Computed values

Formula; System; Method; Remark; Reaction energy (each species adsorbed separately) [eV]
the reaction SiH3CH3* → SiH2CH3* + H* on Ni/Si-terminated NiSi(111) precovered with 0.6 iPr-dad per nm²; 1.54 nm² cell, iPr-dad: 1,4-diisopropyl-1,4-diazabutadiene; r²SCAN+rVV10//rev-vdW-DF2; "not checked against measurements; an adsorbed state may be short-lived"; -1.45